First-principles data

| formula | symmetry | case | functional | remark | result |
|---|---|---|---|---|---|
| gaseous VCl2 | - | - | ωB97M-V//PBE0-D3(BJ) | - | ΔE(BS doublet − quartet) 76.8 kJ/mol |
| amorphous In-Ga-Zn oxide (In:Ga:Zn = 1:1:2) | - | O atom (neighbours Ga at 1.85 Å (which has 4 O), Zn at 2.05 Å (4 O), Zn at 2.07 Å (5 O), In at 2.23 Å (6 O); 2.41 Å from the defect) at interstitial H (charge 0; as H on metal; nearest metals Zn at 1.7 Å, Ga at 2.0 Å, Zn at 2.3 Å, Ga at 2.5 Å and Ga at 3.4 Å) | LAK on r²SCAN geometries | a learned potential made the glass; the structure isn't a minimum in HSE06; this form is never the stable one in HSE06 | s-like net spin within the atom's PAW radius 0.004 electrons; p-orbital spin population in the atom's PAW sphere 0.085 electrons |
| amorphous oxide with a metal composition of In:Ga:Zn = 10:1:1 | - | O atom (of a hydroxyl; neighbours In at 2.23 Å (which has 6 O), In at 2.35 Å (6 O), In at 2.41 Å (6 O); H at 0.971 Å; 0.97 Å from the defect) at interstitial H (charge +1; as a hydroxyl; nearest metals In at 2.5 Å, In at 2.6 Å, In at 2.6 Å, In at 2.9 Å and In at 3.1 Å) | LAK with a full core hole on r²SCAN geometries | such values missed their lab check; a learned potential made the glass | ΔE_onset (O K-edge XAS, relative to the same atom without the defect) 1.91 eV; ΔE_centroid (O K-edge XAS, relative to the same atom without the defect) 1.00 eV |
| substitutional N on the O site in amorphous In-Zn-O (In:Zn = 2:1) | - | O site with Zn–O = 1.90 Å and In–O = 2.05, 2.08 Å before defect formation | HISS | a learned potential made the glass; not checked against measurements, and a related check on crystals missed; one site in one model; includes a lasting rearrangement of the glass | (+/-) transition level below the conduction band 0.79 eV; (+/-) transition level above the valence band 2.04 eV |
| BH2OH* → BHOH* + H* on W(110) | - | - | r²SCAN+rVV10//rev-vdW-DF2 | not checked against measurements | ΔE of reaction with adsorbates at infinite separation -0.19 eV |
| AlMe2Cl adsorbed on bare amorphous Al2O3 | - | adsorbed without dissociation, 0.90/nm² | rev-vdW-DF2//r²SCAN+rVV10 | not checked against measurements; one small patch, and a learned potential made the glass; at best metastable, as a reacted form is lower in r2SCAN+rVV10 | E(adsorbate/surface) − E(surface) − ½E([AlMe2Cl]2) -1.93 eV |
| w-AlN | - | molybdenum incorporated on the aluminum sublattice (MoAl), q = +3, defect density 1×10²⁰ cm⁻³, without phonon-carrier scattering, orientational average | HSE06 (partly with r²SCAN force constants) + T-matrix and Boltzmann transport | the same calculation in r2SCAN missed its lab check on dopants that give free carriers; the defect's scattering is probably a little low; from a small supercell, whose images affect the defect strongly | phonon thermal conductivity at 300 K with mean free paths limited to 20 nm by boundary scattering 24.2 W/m·K; phonon thermal conductivity at 300 K with mean free paths limited to 100 nm by boundary scattering 43.7 W/m·K; phonon thermal conductivity at 300 K with mean free paths limited to 1000 nm by boundary scattering 69.4 W/m·K |
| SiH2(NHtBu)2 adsorbed on bare Ge(100), with buckled dimers (p(2×2)) | - | adsorbed without dissociation, 0.39/nm² | r²SCAN+rVV10 | - | net atoms-in-molecules (Bader) charge on the adsorbate 0.09 e; adsorption-induced vacuum level shift -0.69 eV |
| Lu5Sn3 | P63/mcm | r2SCAN structure | HSE | - | product of bulk resistivity and electron mean free path for current along a, with constant mean free path 44.5 ×10⁻¹⁶ Ω m²; product of bulk resistivity and electron mean free path for current along c, with constant mean free path 31.4 ×10⁻¹⁶ Ω m²; resistivity × mean free path (constant MFP, based on direction-averaged conductivity) 39.0 ×10⁻¹⁶ Ω m² |
| the gas-phase dissociative ionization e⁻ + SnCl4(py) → SnCl3(py) + Cl⁺ + 2 e⁻ | - | py: pyridine | ωB97M-V//ωB97X-D3(BJ) | not checked against measurements | thermochemical threshold at 0 K 16.38 eV |
| 2×1-reconstructed Si(100) slab with both atoms of every dimer singly Cl-terminated | - | surface Cl atom (bonded to Si; 0.2 Å below the adsorbate-free surface's top heavy atom) beside reacted Zr(NMe2)4 (split into C6H18ClN3Zr (with Cl from the slab, with no bond to the surface) and C2H6N (on Si)), at a coverage of 0.85/nm² | r²SCAN ΔSCF on r²SCAN+rVV10 geometries | its lab check passed, but had no case like this; other products may be lower | Cl 2p3/2 binding energy (referenced to the vacuum level of the adsorbate-free surface, calibrated to one measured line) 204.53 eV |
| a-HfO2 with a surface OH coverage of 6.7 per nm² | - | reaction O-H* + MoCl5 → O-MoCl4* + HCl at a full inhibitor layer of acetylacetone (enol) (bound by Hacac + OH* → C5H7O2* + H2O; 3.3 per nm²), less one molecule per cell,, 1.19 nm² supercell | r²SCAN+rVV10 | not checked against measurements; one patch of a glass that a learned potential made | ETS − E(separated reactants) -0.24 eV; activation barrier from the adsorbed state 0.58 eV; transition-state destabilization by the inhibitor (positive if raised), inhibited minus uninhibited surface at their respective best sites 1.70 eV; reaction energy with the products still adsorbed, referenced to the separated reactants -1.28 eV; reaction energy including product desorption, relative to the separated reactants -1.16 eV |
| rutile SnO2 | - | aluminum incorporated on the tin sublattice complexed with an oxygen vacancy (AlSn–VO), charge +2, spin 1/2, about Cs symmetry, nucleus: Al with 5 O at 1.79 to 2.03 Å, part of the defect, 2.03 Å from the atom with the most spin | PBEsol on HSE06 geometries | the isotropic part lacks core polarization | ²⁷Al isotropic hyperfine coupling constant -15.0 MHz; b(²⁷Al) = (A∥ − A_iso)/2 0.51 MHz |
| gaseous dicarbonyl(cyclopentadienyl)(ethyl)ruthenium (RuCpEt(CO)2) | - | C atom (bonded to 3 H and C), in the isolated-molecule limit | HSE06 ΔSCF on r²SCAN+rVV10 geometries | its lab check passed, but lacked some of these elements | C 1s binding energy (referenced to the vacuum level, calibrated to one measured line) 290.10 eV; EB(C 1s) − EB(C 1s of C bonded to 4 H in gas-phase CH4) -0.74 eV |
| amorphous oxide with a metal composition of In:Ga:Zn = 5:1:6 | - | O atom (bonded to 1 In and 2 Zn; 3.60 Å from the defect) at interstitial H (charge -1; as a hydroxyl; nearest metals Zn at 2.1 Å, In at 2.4 Å, Zn at 2.5 Å, Zn at 2.6 Å and Zn at 2.9 Å) | LAK on r²SCAN geometries | such values missed their lab check; a learned potential made the glass; the structure isn't a minimum in HSE06; it may ionize in a larger cell; metals trap two of the electrons, and in HSE06 such forms are almost never as stable as charge +1; includes a lasting rearrangement of the glass; the sign means little, as η is near 1 | ¹⁷O QCC (C_Q) 3.87 MHz |
| bare Ru(0001) slab | - | reaction RuO4 → RuO3* + O* at a full inhibitor layer of N,N-dimethylaniline (bound by PhNMe2 → C8H10N* + ½ H2; 1.9 per nm²), 1.57 nm² supercell | optB88-vdW//r²SCAN+rVV10 | not checked against measurements; from a constrained structure, not a true saddle; its electronic state is in doubt; other bonds change too; the inhibitors move aside, over an unknown barrier | activation barrier from the adsorbed state -0.07 eV |